First-principles data

Task: estimate the r²SCAN+D3(BJ) result for ZrSn2S4Se2 (space group P3m1) (+1.5% uniaxial strain along [11-20]).
Answer: volume 24 Å³/atom

Task: estimate the r²SCAN+rVV10 result for Sr2AlO3H (space group No. 107) (ε_biax = -1.5% in the (110) plane).
Answer: energy relative to the unstrained cell 4.838 meV/atom and mean in-plane stress, positive in tension -4.171 GPa

Task: estimate the MACE-MPA-0 (machine-learned potential) result for hafnium ruthenium copper silicide (HfRuCuSi2) (space group No. 119).
Answer: bulk modulus 185 GPa

Task: estimate the HSE06 result for barium manganese antimonide (BaMn2Sb2) (space group No. 139) (uniaxially strained by +3% along [100], zero transverse strain) (remark: not the ground state).
Answer: net moment 2.0 μB/atom